Calculated properties

r2SCAN+rVV10 run on tetragonal ordered Sr2Zn0.5Cd0.5Sn2OS6 (space group P-4, no. 81), on the lattice of Sr4ZnCdGe4O2S12 finished: conduction-band effective mass = 0.27 m0